We ran PET-OMAD-S (machine-learned potential) on tetragonal Ag5PdSn2 (I4/mmm, #139) and found that its elastic Debye temperature is 184.9 K. We ran HSE06 on tetragonal Cu5SbTe2 (I4/mmm, #139) and found that its density of states within about 0.2 eV of the Fermi level is 0.319 states/eV per atom. When orthorhombic KNaAu2Se2 (Amm2, #38) is calculated with r²SCAN, the electron effective mass is 0.39 electron masses. We ran PET-MAD-S 1.6 (machine-learned potential) on SrSiO3 (Pm-3m) and found that its mean lattice thermal conductivity at 300 K is 16.88 W/(m K) and its mean lattice thermal conductivity at 300 K with a single isotope of each element is 17.00 W/(m K). We ran r²SCAN on hexagonal YLaNi4Ga2 (P-6m2, #187) and found that its density is 7.224 g/cm³, its mean distance to the nearest neighbour is 2.520 Å, its lattice constant a is 4.137 Å, its lattice constant c is 9.336 Å and its mean distance from the La site to its 14 nearest neighbours is 3.202 Å. We ran EAM (force field) on Au3CuAg2 (C2/m) (+1.5% uniaxial strain along [010]) and found that its energy relative to the unstrained cell is 0.596 meV/atom and its uniaxial stress, positive in tension is 0.807 GPa. When tetragonal Ba4PBiO (I4mm, #107) is calculated with vdW-DF-cx, the elastic constant C13 is 23.78 GPa, the elastic constant C33 is 67.36 GPa, the elastic constant C44 is 15.51 GPa, the Poisson's ratio (Hill average) is 0.297, the longitudinal speed of sound in a polycrystal is 3.391 km/s and the transverse speed of sound in a polycrystal is 1.823 km/s. We ran PET-MAD-S 1.6 (machine-learned potential) on trigonal SnSi6C (P3m1, #156) (at 15 GPa) (remark: without LO-TO splitting) and found that its highest zone-center phonon is 687 cm⁻¹. We ran GGA-PBEsol on monoclinic InAl4AsPSb3 (Cm, #8) and found that its shear modulus (Hill average) is 30.82 GPa, its Young's modulus (Hill average) is 78.78 GPa, its highest zone-centre vibration of the computed cell is 398.8 cm⁻¹, its energy of mixing from InAl4As2Sb3 and InAl4P2Sb3 in the Cm structure is 0.409 meV/atom, its Poisson's ratio (Hill average) is 0.278 and its Vickers hardness (empirical estimate) is 4.654 GPa. We ran MACE-MPA-0 (machine-learned potential) on Sc2GeO5 (Cmc21) (on the lattice of Sc2SiO5) and found that its lowest optical phonon at the zone centre (negative if imaginary) is 30.36 cm⁻¹. We ran HSE06 on tetragonal RhIr2Al3 (P4/mmm, #123) and found that its calculated band gap is 0.00 eV. We ran SevenNet-0 (machine-learned potential) on hexagonal CaNiZn4 (P-6m2, #187) and found that its shear modulus (Hill average) is 21.01 GPa, its Young's modulus (Hill average) is 57.00 GPa, its elastic constant C11 is 81.78 GPa, its elastic constant C12 is 48.74 GPa, its elastic constant C13 is 56.67 GPa and its elastic constant C33 is 125.1 GPa. When rhombohedral Sr2TlInBr6 (R3, #146) is calculated with DSH, the calculated band gap is 5.54 eV. We ran HSE06 on AlGa3P4 (P3m1) (+1.8% shear strain between [0001] and [1-100]) and found that its calculated band gap is 2.14 eV. We ran PBEsol+SOC on rhombohedral NaICl6 (R-3, #148) and found that its lowest optical phonon at the zone centre (negative if imaginary) is 64.18 cm⁻¹. When CaMgIn (P4/nmm) (at 3 GPa) is calculated with GGA-PBEsol, the density of states within about 0.2 eV of the Fermi level is 0.411 states/eV per atom. When cubic TiNiIrAl (F-43m, #216) (at 8 GPa) is calculated with HSE06 (remark: without LO-TO splitting), the highest zone-center phonon is 341 cm⁻¹. We ran GGA-PBEsol on Mg5ZnO6 (P-4m2) (at 6 GPa) and found that its calculated band gap is 2.40 eV. When In3SbSeS (Cmcm) is calculated with WC (remark: doubtful: it includes the strain energy of another functional's geometry), the energy of mixing from In3SbSe2 and In3SbS2 in the I4/mmm structure is 0.133 meV/atom. We ran r²SCAN on tetragonal Sc2N (I41/amd, #141) and found that its lowest optical phonon at the zone centre (negative if imaginary) is 198.9 cm⁻¹. We ran HSE06 on Sr2AgAuO4 (C2/m) (+0.5% biaxial strain in the (100) plane) and found that its longest distance from Sr to its first shell of neighbours is 2.604 Å and its strain normal to the (100) plane is -0.395 %. When hexagonal ZrSiC2 (P63mc, #186) (-1.5% biaxial strain in the (0001) plane) is calculated with HSE06, the calculated smallest direct gap is 1.539 eV, the energy relative to the unstrained cell is 6.687 meV/atom and the mean in-plane stress, positive in tension is -5.431 GPa. When tetragonal La5TiIn2N2 (I4/mmm, #139) is calculated with HISS (remark: without LO-TO splitting), the highest zone-center phonon is 518 cm⁻¹. When orthorhombic SiGe (Fmmm, #69) (at 3 GPa) is calculated with BEEF-vdW, the lowest optical phonon at the zone centre (negative if imaginary) is 110.4 cm⁻¹.